Computed values

Calculations on GeBr2F10(010) in P2_1/c (terminated by F over F and Br, from the bulk band edges) with r²SCAN+rVV10 yield an ionization energy of 8.51 eV.

With r²SCAN+rVV10, we obtain for C2H12N6O6S2Zn(100) in Fdd2 (terminated by H over N (out of NO), 2 H (out of H3N), CNS (out of CNSO), O (out of CNSO), O, H, HN (out of H3N), O (out of NO), H, ZnH2 and NO, from the bulk band edges) an ionization energy of 6.05 eV.

With DFT (r2SCAN), we obtain for BaZn3(BO3)2F2(0001) in P-3 (terminated by half a plane of Ba over F, from the bulk band edges) an ionization energy of 5.12 eV.

Calculations on Cu4TiTe4(101) in I-42m (terminated by half a plane of Cu over Te, from the bulk band edges) with hybrid DFT (HSE06) yield an ionization energy of 5.09 eV.

Calculations on LaSi2P6(110) in Cmc2_1 (terminated by 2 P over LaSiP, from the bulk band edges) with DFT (r2SCAN) yield an ionization energy of 5.25 eV.

With r²SCAN+rVV10, we obtain for the (20-1) surface of Cd2Sn2SbP3 in C2 (ending in half a plane of P over Cd, from the bulk band edges) an ionization energy of 5.04 eV.

With r²SCAN+U, we obtain for the (100) surface of Cs3MnF7 in P4/mbm (ending in Cs over F, from the bulk band edges) an ionization energy of 6.06 eV.

With hybrid DFT (HSE06), we obtain for the (10-2) surface of C6H16Ag2Cl4N2 in P21/c (ending in 2 H (out of 3 H) over C, H (out of 3 H) and Cl, from the bulk band edges) an ionization energy of 6.86 eV.

With DFT (r2SCAN), we obtain for the (110) surface of cubic Sc2O3 in Ia-3 (ending in Sc over 3 O, from the bulk band edges) an ionization energy of 5.76 eV.

With hybrid DFT (HSE06), we obtain for the (10-1) surface of Li3NbO4 in P2/c (ending in Li3NbO4 over Li3NbO4, from the bulk band edges) an ionization energy of 7.65 eV.

With hybrid DFT (HSE06), we obtain for SrMnAsF(101) in P4/nmm (terminated by Sr over MnF, from the bulk band edges) an ionization energy of 2.86 eV.

With r²SCAN+U, we obtain for Ruddlesden–Popper Sr2FeO3F(101) (terminated by half a plane of Fe2O2 over OF, from the bulk band edges) an ionization energy of 4.54 eV.